Calculated properties

ZrHfN2(11-20) surface [P-6m2], 6.3 Å film / DFT-PBEsol / density of states within about 0.2 eV of the Fermi energy: 0.592 states/eV per atom
indium gallium zinc oxide (InGaZnO4) [Imma], neutral oxygen monovacancy (V_{O}) (next to 1 Ga, 2 In and 1 Zn), 28-atom cell / DFT-PBEsol / mean outward relaxation of the nearest neighbours around the defect: -0.072 Å / maximum host-atom displacement Δr_max: 0.179 Å
calcium subnitride (Ca2N) [R-3m], (11-20) surface plane, 5.3 Å film / PET-OMAD-S (machine-learned potential) / surface energy: 0.82 J/m^2
ZrSnS4 [Imma], Se substituting for S (next to 1 Sn and 2 Zr), 1 in 16 / PBE+rVV10L (remark: doubtful: it includes the strain energy of another functional's geometry) / substitution energy E_sub: 0.33 eV
tin(II) sulfide (SnS) [Pnma] / HSE06@PBE / calculated bandgap: 1.05 eV; vs observed: band gap = 1.08 eV (orthorhombic)
InGaPAs [R3m], Ge substituting for In, 1 in 7 / DFT (LDA) (remark: doubtful) / net spin magnetization integrated over the cell: 0.000 μB / maximum local spin moment: 0.000 μB
ScGaAlN3 [I4mm], (110) surface, 8.6 Å film / SCAN / IP: 4.27 eV
LiAsSe2(110) surface [C2/m], 10.9 Å film / DFT-PBEsol / mean NN distance: 2.461 Å / z_max − z_min of the slab's atomic positions: 8.429 Å / shortest nearest-neighbor distance: 2.338 Å